Calculated properties

HBr adsorbed on hydroxylated monoclinic HfO2(-111), with 2.3 terminal OH, 2.3 bridging OH and 2.3 H2O per nm², coverage 0.76 per nm², intact by RPBE-D3//r²SCAN+rVV10 (remark: not checked against measurements; at best metastable, as a reacted form is lower in r2SCAN+rVV10) → adsorption energy (negative if bound) -0.29 eV
hexafluorobutadiene adsorbed on α-cristobalite SiO2(101) with 4.9 single silanols per nm², 0.61 intact molecules per nm² by ωB97M-V//r²SCAN+rVV10 (remark: the same calculation in r2SCAN+rVV10 missed its lab check) → adsorption energy (negative if bound) -0.55 eV